First-principles data

With RPBE//rev-vdW-DF2, we obtain for the decomposition of surface-bound CHC to surface-bound C2 and hydrogen adatom on Ru(10-11) (remark: not checked against measurements) a surface reaction energy ΔE, each adsorbate in its own cell of 0.49 eV. Calculations on the dissociation of BOC(CH3)(CHC(CH3)(O))* into acac* and B* on Mo(110) (acac: acetylacetonate) with optB88-vdW//rev-vdW-DF2 (remark: not checked against measurements) yield a surface reaction energy ΔE, each adsorbate in its own cell of -0.27 eV.